{"formula": "GaPSSe3", "sg": "P1", "case": "+1.5% isotropic strain within the (001) plane", "xc": "AM05", "calculated bandgap [eV]": 1.69}
{"formula": "C4GeSn3", "sg": "Amm2", "xc": "HSE06", "calculated bandgap [eV]": 2.18}
{"formula": "Ge5Sn", "sg": "P63mc", "xc": "PBEsol", "cell volume per atom [A^3/atom]": 24.7}
{"formula": "BrCl4ITl2Zr", "sg": "Cm", "xc": "WC", "remark": "doubtful: it includes the strain energy of another functional's geometry", "formation energy from the elements [eV/atom]": -1.39}
{"formula": "CCr2Sn", "sg": "P63/mmc", "xc": "HSE06", "remark": "doubtful", "formation energy from the elements [eV/atom]": 0.12}
{"formula": "Al2As3Ga", "sg": "I-4m2", "case": "-1.2% isotropic strain within the (110) plane", "xc": "GFN1-xTB (tight binding)", "cell volume per atom [A^3/atom]": 22.2}
{"formula": "AgBiSn", "sg": "F-43m", "xc": "HSE06", "cell volume per atom [A^3/atom]": 27.5}
{"formula": "ErGeS", "sg": "P4/nmm", "xc": "r2SCAN", "cell volume per atom [A^3/atom]": 20.5}